DFT results

crystal	space group	functional	elastic constant C33 [GPa]	elastic constant C44 [GPa]	Poisson's ratio (Hill average)	longitudinal speed of sound in a polycrystal [km/s]	transverse speed of sound in a polycrystal [km/s]	elastic Debye temperature [K]
hexagonal Mo-Ni compound MoNi7	P-6m2	HSE06	405.1	60.62	0.342	5.970	2.928	440.8